First-principles data

TaNb15 (Cmmm) by TM -> density of states within about 0.4 eV of the Fermi level 1.439 states/eV per atom
SrY2Sn9 (#123), neutral Sn vacancy (site 3 of 4), 24-atom cell by DFT (r2SCAN) -> density of states within about 0.4 eV of the Fermi level 0.476 states/eV per atom
Ru5Co7 (P-6m2), Fe substituting for Co (site 2 of 4), 14.3% Fe by DFT (r2SCAN) -> lattice constant a 2.636 Å, lattice constant c 24.36 Å, mean distance from the doped site to its 12 nearest neighbours 2.545 Å, change in volume per atom 0.992 %
InGaZnO4 (#160), Tl substituting for Zn, 1 in 4 by DFT (PBEsol) -> substitution energy 2.64 eV
IrCo2 (#12), (001)-oriented surface, 5.8 Å film by GAM -> work function 4.92 eV
Mg5Ag4Zn (#123), neutral Zn vacancy, 40-atom cell, from the pure elements by PET-OMAD-S (machine-learned potential) -> formation energy 0.49 eV
GeSb4Se4 (#164), Pb substituting for Ge, 1 in 4 by MACE-MPA-0 (machine-learned potential) (remark: doubtful: it includes the strain energy of another functional's geometry) -> substitution energy -0.58 eV
Ba2SrCa (#99), (110)-oriented surface, 16.9 Å film by r2SCAN+D3(BJ)-ATM+SOC -> density of states within about 0.2 eV of the Fermi level 1.438 states/eV per atom
Nb5As4 (#87), W substituting for Nb (12-fold site), 1 in 15 by DFT (r2SCAN) -> substitution energy 0.64 eV
MgCdZr6 (#65) by WC -> density of states within about 0.4 eV of the Fermi level 1.016 states/eV per atom
Au5Ag7 (#25) by r2SCAN-L -> density of states within about 0.4 eV of the Fermi level 0.268 states/eV per atom
HfZrNiSi3 (#6) by PBEsol+DMFT -> largest lasting moment of a d shell in the paramagnet 0.090 μB, largest instantaneous moment of a d shell 1.046 μB, mass enhancement of the quasiparticles 1.117
CdZn2SeTe2 (#8), As substituting for Te (next to 2 Cd and 2 Zn), 1 in 12 by SG4 -> computed widest gap near the Fermi level 0.559 eV, computed gap between filled and empty levels 0.000 eV
Sr2Mn2SnO8 (#12), (110)-oriented surface, 15.5 Å film by HISS -> magnetic moment 0.46 μB per atom
Fe2PtNi (#139) by hybrid DFT (HSE06) -> density of states within about 0.4 eV of the Fermi level 0.421 states/eV per atom, spin polarisation near the Fermi level -58.70 %, largest spin moment on one atom 3.340 μB
BiAlO3 (Pcca) by DFT (r2SCAN) -> formation energy -2.27 eV per atom
Pt3NiCuAl7 (#38), neutral Pt vacancy (next to 7 Al and 1 Ni), 24-atom cell by DFT (r2SCAN) -> mean outward shift of the defect site's first shell of neighbours -0.064 Å, largest shift of a host atom 0.340 Å
CaAgCuSi2 (#119), (100)-oriented surface, 6.2 Å film by SCAN+rVV10 (remark: doubtful: it includes the strain energy of another functional's geometry) -> surface energy 1.35 J/m²
Na4TlI5 (#71), (010)-oriented surface, 13.2 Å film by r2SCAN+rVV10 -> surface energy 0.17 J/m²
Pd12AlCd3 (#229) by PET-OMat-S (machine-learned potential) -> bulk modulus 138 GPa
WSi5C5N (#1), close pair by hybrid DFT (HSE06) -> density of states within about 0.4 eV of the Fermi level 0.317 states/eV per atom
Sn3GeSSe7 (P3m1), Br substituting for Se (site 6 of 7), 1 in 21 by rVV10 -> substitution energy -0.82 eV
BaSrW2O8 (#119) by HISS+SOC -> computed band gap 6.96 eV
Ta2S, Cl substituting for S in a sheet, 1 in 8 by hybrid DFT (HSE06) (remark: doubtful) -> work function 4.50 eV
HfTi3Si2C6 (#156), neutral Si-on-Ti antisite (site 3 of 3), 48-atom cell, from the pure elements by DFT (PBEsol) -> formation energy 0.43 eV
HfZr2Zn3 (P4/mmm), neutral O interstitial, 24-atom cell, from the pure elements by DFT (PBEsol) -> formation energy -3.63 eV
LaRhNP (#129) by hybrid DFT (HSE06) -> computed band gap 0.00 eV
InGa2N2As (P3m1), neutral As-on-In antisite (site 1 of 2), 48-atom cell, from the pure elements by rMS-RPBEl (remark: doubtful: it includes the strain energy of another functional's geometry) -> formation energy 2.23 eV
FeNi2 (#63), (001)-oriented surface, 5.2 Å film by hybrid DFT (HSE06) (remark: doubtful: it includes the strain energy of another functional's geometry) -> surface energy 2.11 J/m²
Nb3VGa2C2 (P3m1), (11-20) surface, 7.7 Å film by DFT (PBEsol) -> density of states within about 0.2 eV of the Fermi level 0.704 states/eV per atom
YScCr2O8 (#119), (100)-oriented surface, 10.4 Å film by DFT (r2SCAN) -> surface energy 0.53 J/m²
HfCl2Br2 (#13), Bi substituting for Hf, 1 in 6 by rVV10 (remark: doubtful) -> net spin moment of the cell 0.080 μB, largest spin moment on one atom 0.015 μB